Compound, Symmetry, Functional, Volume per atom [A^3/atom]
tetragonal NaPa(AsO₄)₂, "I4̄m2, no. 119", r²SCAN, 13.0
ilmenite CoVO₃, "R3̄, no. 148", r²SCAN+rVV10, 9.8